Calculated properties

With Stillinger-Weber (force field), we obtain for CdZnS2 in P3m1 a V/N of 22.2 Å³/atom.
Calculations on a sheet of VTe2 (two layers, parallel, Te over a deeper Te) with PBE+D3(BJ) yield a WF of 4.57 eV.
Calculations on ordered Sn0.25Ge0.75Te in Cm with PET-OMat-S (machine-learned potential) yield a V/N of 29.7 Å³/atom.
With SCAN, we obtain for In4Ga2Sb3As3 in P-4m2 (1/1 SL) (remark: doubtful: it includes the strain energy of another functional's geometry) an E_form of -0.22 eV atom⁻¹.
Calculations on a two-dimensional crystal of BP (two monolayers stacked with a 180° twist, boron above boron) with DFT (LDA) yield an interlayer binding energy Eb of the two sheets of 0.249 J m-2.
With DFT-PBE, we obtain for Pt2NiPdGe4 in Pm (2/2 SL) a mean Pd–neighbor distance (10 nearest neighbors) of 2.741 Å and a mean Ni–neighbor distance (10 nearest neighbors) of 2.665 Å.
With r²SCAN+D3(BJ), we obtain for SbAsS2I2 in P2_1/m (4/4 SL) an E_form of -0.42 eV atom⁻¹.
With DFT-PBE, we obtain for ordered GaAlSe1.5S1.5 in P1 (1/1 SL) a density of 3.568 g/cm3, an avg. NN distance rNN of 2.323 Å, a lattice parameter a of 6.706 Å, a cell length b of 6.725 Å, a c-axis length of 7.290 Å and a mean Se–neighbor distance (2 nearest neighbors) of 2.424 Å.
Calculations on a sheet of ScGe2SbS5 with DFT-PBEsol yield a calculated VBM–CBM gap of 0.83 eV.
Calculations on MnNiSeTe in P3m1 with HSE03 (remark: doubtful) yield a maximum local spin moment of 4.298 μB.
Calculations on PdRuFe4 in Cmmm (1/1 SL) with RPBE yield a total magnetic moment per atom of 1.94 μB per atom.
Calculations on RuCoZnSi in F-43m with DFT (LDA) (remark: doubtful: it includes the strain energy of another functional's geometry) yield an E_form of -0.39 eV atom⁻¹.
Calculations on TaTiRu2Rh2Co2 in Pmmm (2/2 SL) with SevenNet-0 (machine-learned potential) yield an E_form of -0.35 eV atom⁻¹.
With DFT (LDA), we obtain for ordered In0.5Al0.25Ga0.25N in I-4 (1/1 SL) a calculated VBM–CBM gap of 1.01 eV.
Calculations on Fe2Pt4CuNi in P4/mmm (1/1 SL) with PW91 (remark: not the ground state; doubtful: it includes the strain energy of another functional's geometry) yield an E_form of -0.22 eV atom⁻¹.
With PET-MAD-S 1.6 (machine-learned potential), we obtain for ScTaAlAs in Pm a bulk modulus of 120 GPa.
With DFT (LDA), we obtain for Ga4PAsBi2 in Cm a near-Fermi-level density of states (DOS, window half-width ≈ 0.4 eV) of 0.140 states/eV per atom.
Calculations on a two-dimensional crystal of SnSeTe (two monolayers stacked with a 180° twist, tellurium above tellurium) with DFT-PBE yield a near-Fermi-level density of states (DOS, window half-width ≈ 0.2 eV) of 0.283 states/eV per atom.
With optB88-vdW, we obtain for ordered Mo0.5W0.5S1.5Se0.5 in P3m1 (2/2 SL) a calculated VBM–CBM gap of 0.71 eV.
With revPBE, we obtain for a sheet of InS an electron affinity of 4.40 eV.
With PET-MAD-S 1.6+D3(BJ) (machine-learned potential), we obtain for a two-dimensional crystal of Bi2Te2Se (bilayer, parallel stacking, Te over Te) an interlayer binding energy Eb of the two sheets of 0.184 J m-2.
With DFT-PBE, we obtain for ordered Sn0.5Ge0.5S in Cm a lattice parameter a of 7.184 Å, a cell length b of 3.954 Å, a c-axis length of 6.871 Å, a density of 4.585 g/cm3, an avg. NN distance rNN of 2.612 Å and a conventional unit-cell parameter β of 108.6 degrees.
With DFT-PBE, we obtain for Pt3As in I4/mmm an E_form of -0.04 eV atom⁻¹.
Calculations on Y2MnNiO6 in P-6m2 (1/1 SL) with DFT (LDA) yield a density of 5.548 g/cm3, an avg. NN distance rNN of 1.925 Å, a lattice parameter a of 3.476 Å, a c-axis length of 11.08 Å, a mean Mn–neighbor distance (5 nearest neighbors) of 1.932 Å and a mean Ni–neighbor distance (5 nearest neighbors) of 1.926 Å.